Simulation summary

Formula, Case, Theory, Mean distance from H to 3 W neighbours (for the defect's H) [Å]
2H-WS2, "H interstitial complexed with a Mo dopant on a W site, 2H, expt. lattice constants, q = +1, Cs defect symmetry", RPBE, 1.853